{"compound": "zinc-blende GaAs", "space_group": "F-43m", "system": "As antisite on the Ga site, charge +1, spin 1/2, about Td symmetry, nucleus: As with 3 Ga at 2.47 to 2.48 Å and 1 As at 2.54 Å, with the most spin, mean of 4 alike", "method": "r2SCAN on HSE06 geometries", "quadrupole coupling eQVzz/h of ⁷⁵As [MHz]": 124, "net spin on the atom (in its Voronoi cell) [electrons]": 0.164}